DFT results

At the OFR2 level, Fe_{Ca} in infinite-layer CuCaO2 (substituted fraction x = 1/8) (remark: doubtful: it includes the strain energy of another functional's geometry) shows an energy of substitution of 4.81 eV.
At the r²SCAN level, a neutral Zn interstitial in Sr2Zn3Al4Si (P-4m2) (30-atom cell) shows a maximum displacement of a host atom from its unrelaxed position of 0.435 Å.